compound; symmetry; system; theory; E_vac − EF [eV]
AlTi2S6 (0001); #162; -; vdW-DF3-opt2; 6.6
Zr3InN; Cmcm; (011) surface; r²SCAN+rVV10; 3.7
TlRh2O4; Pnma; (001) surface; DFT (r2SCAN); 4.9
MnFe4Ga (-221); #2; -; DFT (r2SCAN); 4.6